Computed values

Crystal; Symmetry; Method; Result
La₃Cu₄As₄O₂; #139; r²SCAN; resistivity times mean free path along worst axis 468 ×10⁻¹⁶ Ω m²
Sr₂PdRhO₆; #12; r2SCAN shifted to the HSE06 gap; "refractive index at 589 nm (at 25° from c) 3.94; refractive index at 589 nm (at 25° from b) 4.20; refractive index at 589 nm (nearly perpendicular to the bc plane) 4.46"